At the RPBE on rescaled r2SCAN geometries level, an isolated [2-1-10] nanowire with a diameter of 1.08 nm, made of niobium disilicide (P6222) (30 atoms per unit cell, composition Nb10Si20, T = 300 K, transport along the wire axis) (remark: not checked against measurements; partly reconstructed from the ideal cut; functionals differ widely on its moments; its moments gain little, and may vanish with more k-points; very sensitive to the Fermi level) shows a conductance in the ballistic limit of 1.78 G₀, a ballistic conductance normalised to cross-sectional area of 0.149 ×10¹⁵ S/m², a ratio of ballistic conductance per cross-sectional area to that of the bulk of 0.420 and a conductivity relative to bulk at the same constant relaxation time of 0.160.
At the PBEsol + non-self-consistent spin-orbit coupling on rescaled r2SCAN geometries level, a free-standing 0.98 nm diameter [100] nanowire of PtSi (Pnma) (28 atoms per repeat, as Pt14Si14, 300 K, current along the wire) (remark: not checked against measurements; partly reconstructed from the ideal cut) shows a ballistic conductance for a Fermi level shift of -0.2 eV of 3.72 G₀, a ballistic conductance for a Fermi level shift of -0.1 eV of 3.10 G₀, a ballistic conductance for a Fermi level shift of +0.1 eV of 3.04 G₀ and a ballistic conductance for a Fermi level shift of +0.2 eV of 3.39 G₀.
At the PBEsol on rescaled r2SCAN geometries level, an isolated [110] nanowire with a diameter of 0.44 nm, made of rhodium silicide (P213) (8 atoms per unit cell, composition Rh4Si4, T = 300 K, transport along the wire axis) (remark: not checked against measurements; partly reconstructed from the ideal cut; run without spin, though it may be magnetic) shows a ballistic conductance for a Fermi level shift of -0.1 eV of 1.52 G₀.
According to r2SCAN meta-GGA, an isolated [110] nanowire with a diameter of 1.21 nm, made of OsAl (Pm-3m) (36 atoms per unit cell, composition Al18Os18, T = 300 K, transport along the wire axis) (remark: not checked against measurements; magnetic here, unlike the bulk, perhaps spuriously; functionals differ widely on its moments) has a conductance in the ballistic limit of 4.64 G₀, a ballistic conductance normalised to cross-sectional area of 0.314 ×10¹⁵ S/m², a ratio of ballistic conductance per cross-sectional area to that of the bulk of 0.231, a conductivity relative to bulk at the same constant relaxation time of 0.0886 and a relative contribution of the majority spin channel to the total ballistic conductance of 39 %.
At the PBEsol + non-self-consistent spin-orbit coupling on rescaled r2SCAN geometries level, an isolated [111] nanowire with a diameter of 0.74 nm, made of Mo3Al (Pm-3n) (24 atoms per unit cell, composition Al6Mo18, T = 300 K, transport along the wire axis) (remark: not checked against measurements; functionals differ widely on its moments) shows a ballistic conductance for a Fermi level shift of -0.2 eV of 3.53 G₀, a ballistic conductance for a Fermi level shift of -0.1 eV of 3.79 G₀, a ballistic conductance for a Fermi level shift of +0.1 eV of 4.59 G₀ and a ballistic conductance for a Fermi level shift of +0.2 eV of 3.26 G₀.
According to PBEsol on rescaled r2SCAN geometries, an isolated [100] nanowire with a diameter of 1.29 nm, made of titanium trialuminide (I4/mmm) (Al3Ti-type (D022), 32 atoms per axial period, composition Al24Ti8, 300 K, transport along the wire) (remark: not checked against measurements) has a ballistic conductance for a Fermi level shift of -0.2 eV of 7.05 G₀, a ballistic conductance for a Fermi level shift of -0.1 eV of 6.56 G₀, a ballistic conductance for a Fermi level shift of +0.1 eV of 5.36 G₀ and a ballistic conductance for a Fermi level shift of +0.2 eV of 5.00 G₀.
According to r2SCAN meta-GGA, an isolated [111] nanowire with a diameter of 0.77 nm, made of ScAl (Pm-3m) (14 atoms per unit cell, composition Al7Sc7, T = 300 K, transport along the wire axis) (remark: not checked against measurements; partly reconstructed from the ideal cut; magnetic here, unlike the bulk, perhaps spuriously; very sensitive to the Fermi level) has a conductance in the ballistic limit of 1.10 G₀, a ballistic conductance normalised to cross-sectional area of 0.185 ×10¹⁵ S/m², a ratio of ballistic conductance per cross-sectional area to that of the bulk of 0.487, a conductivity relative to bulk at the same constant relaxation time of 0.351 and a relative contribution of the majority spin channel to the total ballistic conductance of 51 %.
According to RPBE on rescaled r2SCAN geometries, a free-standing 0.42 nm diameter [100] nanowire of Nb3Al (Pm-3n) (4 atoms per repeat, as AlNb3, 300 K, current along the wire) (remark: not checked against measurements; gapped, so only thermal carriers conduct and the value is very unsure) has a conductance in the ballistic limit of 0.0017 G₀, a ballistic conductance normalised to cross-sectional area of 0.0009 ×10¹⁵ S/m², a ratio of ballistic conductance per cross-sectional area to that of the bulk of 0.0010 and a conductivity relative to bulk at the same constant relaxation time of 0.0006.